First-principles data

1. In6Ga2Se5S3 in Pm: HSE06@PBE theoretical direct band gap 1.240 eV
2. MgZn4O5 in I-4m2, at 7.5 gigapascals: r2SCAN theoretical E_gap 1.64 eV [measured: Zn0.8Mg0.2O (alloy, wurtzite, P63mc): optical gap 3.75 eV (film, 300 K, nominal composition, Mg fraction 0.1725 by EDX, Tauc plot of absorption)]
3. ScSbSeTe2, atomically thin sheet: PBE (remark: doubtful) electron affinity 3.57 eV
4. 2H-CuInO2: PBEsol electron effective mass m* 0.49 m_e